Relaxed structures from a DFT study of the reaction Bi (adatom) + Si (top layer) → Bi (top layer) + Si (adatom) (an adatom's exchange into the top layer) on clean Si(001)-2×1

They can include metastable forms and reference structures, such as a clean host or a free molecule. Learned potentials proposed many of the starting structures, and made any amorphous part.

A slab (BiH32Si112, net moment 1 μB), relaxed in r2SCAN+rVV10 with the first 64 atoms held:
145
Lattice="15.3748 0 0 0 15.3748 0 0 0 25" pbc="T T F"
H 1.922 0.789 6
H 5.766 0.789 6
H 9.609 0.789 6
H 13.453 0.789 6
H 1.922 3.055 6
H 5.766 3.055 6
H 9.609 3.055 6
H 13.453 3.055 6
H 1.922 4.633 6
H 5.766 4.633 6
H 9.609 4.633 6
H 13.453 4.633 6
H 1.922 6.899 6
H 5.766 6.899 6
H 9.609 6.899 6
H 13.453 6.899 6
H 1.922 8.476 6
H 5.766 8.476 6
H 9.609 8.476 6
H 13.453 8.476 6
H 1.922 10.742 6
H 5.766 10.742 6
H 9.609 10.742 6
H 13.453 10.742 6
H 1.922 12.32 6
H 5.766 12.32 6
H 9.609 12.32 6
H 13.453 12.32 6
H 1.922 14.586 6
H 5.766 14.586 6
H 9.609 14.586 6
H 13.453 14.586 6
Si 1.922 1.922 6.968
Si 5.766 1.922 6.968
Si 9.609 1.922 6.968
Si 13.453 1.922 6.968
Si 1.922 5.766 6.968
Si 5.766 5.766 6.968
Si 9.609 5.766 6.968
Si 13.453 5.766 6.968
Si 1.922 9.609 6.968
Si 5.766 9.609 6.968
Si 9.609 9.609 6.968
Si 13.453 9.609 6.968
Si 1.922 13.453 6.968
Si 5.766 13.453 6.968
Si 9.609 13.453 6.968
Si 13.453 13.453 6.968
Si 0 1.922 8.327
Si 3.844 1.922 8.327
Si 7.687 1.922 8.327
Si 11.531 1.922 8.327
Si 0 5.766 8.327
Si 3.844 5.766 8.327
Si 7.687 5.766 8.327
Si 11.531 5.766 8.327
Si 0 9.609 8.327
Si 3.844 9.609 8.327
Si 7.687 9.609 8.327
Si 11.531 9.609 8.327
Si 0 13.453 8.327
Si 3.844 13.453 8.327
Si 7.687 13.453 8.327
Si 11.531 13.453 8.327
Si 15.356 0.002 9.684
Si 3.874 3.846 9.694
Si 7.632 3.849 9.692
Si 11.536 3.849 9.697
Si 15.319 3.842 9.676
Si 3.889 7.676 9.661
Si 7.676 7.686 9.682
Si 11.585 7.686 9.685
Si 15.362 7.684 9.678
Si 3.845 11.542 9.667
Si 7.638 11.531 9.679
Si 11.554 11.535 9.684
Si 15.317 11.535 9.676
Si 3.912 15.372 9.688
Si 7.675 15.372 9.694
Si 11.572 15.366 9.703
Si 1.953 0.002 10.939
Si 1.896 3.844 10.939
Si 1.952 7.686 10.939
Si 1.892 11.532 10.94
Si 9.572 3.868 10.983
Si 9.636 7.693 10.963
Si 9.592 11.539 10.952
Si 9.618 15.345 10.996
Si 13.479 0.002 11.14
Si 13.434 3.836 11.127
Si 5.769 7.651 11.089
Si 13.486 7.681 11.123
Si 13.44 11.544 11.131
Si 5.724 11.56 11.09
Si 5.754 3.853 11.164
Si 5.802 15.371 11.154
Si 1.924 1.923 12.267
Si 9.597 1.924 12.283
Si 1.927 5.765 12.266
Si 9.558 5.801 12.328
Si 1.945 9.609 12.264
Si 9.688 9.624 12.266
Si 9.611 13.41 12.344
Si 1.925 13.455 12.265
Si 5.699 9.606 12.393
Si 13.455 1.926 12.549
Si 13.484 5.755 12.526
Si 13.511 9.607 12.507
Si 5.772 1.92 12.562
Si 5.783 5.782 12.581
Si 5.771 13.437 12.563
Si 13.46 13.463 12.552
Si 7.728 9.599 13.544
Si 11.504 9.589 13.738
Si 3.739 1.817 13.804
Si 11.423 1.84 13.8
Si 0.109 2.026 13.803
Si 7.795 2.017 13.827
Si 0.118 5.652 13.806
Si 11.46 5.78 13.77
Si 3.741 5.879 13.801
Si 3.774 9.504 13.791
Si 0.133 9.713 13.791
Si 0.113 13.342 13.801
Si 11.436 13.545 13.798
Si 3.739 13.563 13.8
Si 7.791 5.778 13.901
Si 7.771 13.306 13.891
Si 2.859 3.849 14.54
Si 1.01 7.684 14.527
Si 2.876 11.525 14.53
Si 0.995 15.371 14.537
Si 10.496 3.827 14.554
Si 8.701 15.358 14.574
Si 10.803 7.704 14.899
Si 8.427 7.812 15.017
Si 8.422 11.332 15.085
Si 10.926 0.009 15.202
Si 3.219 0.001 15.263
Si 0.634 3.838 15.264
Si 8.287 3.864 15.259
Si 3.238 7.698 15.254
Si 0.647 11.523 15.257
Bi 11.116 11.528 15.54
Si 7.081 9.558 15.88
